Simulation summary

monoclinic HfO2 [P21/c], interstitial H next to interstitial H, charge +1, spin 1/2, about C1 symmetry, nucleus: Hf with 7 O at 2.10 to 2.23 Å and 1 H at 2.37 Å, with the most spin / HSE06 (remark: hardly checked against measurements for such a metal; this charge is never the stable one; the orbital term is left out, and may be large; the isotropic part lacks core polarization) / A_iso(¹⁷⁷Hf): -18.3 MHz / ¹⁷⁷Hf dipolar HFC A_dip (A∥ = A_iso + 2A_dip): 7.31 MHz
ordered Hf₀.₅Zr₀.₅O₂ [Pc], vacant oxygen site paired with a vacant zirconium site, polar orthorhombic phase, Hf and Zr in alternate (001) planes, charge -1, spin 1/2, on the O site with 1 Hf and 2 Zr at a mean 2.11 Å, about C1 symmetry, nucleus: Hf with 7 O at 2.04 to 2.26 Å, 2.09 Å from the atom with the most spin / PBEsol on HSE06 geometries (remark: this charge is never the stable one; the isotropic part lacks core polarization) / A_iso(¹⁷⁷Hf): -18.4 MHz / ¹⁷⁷Hf dipolar HFC A_dip (A∥ = A_iso + 2A_dip): 0.32 MHz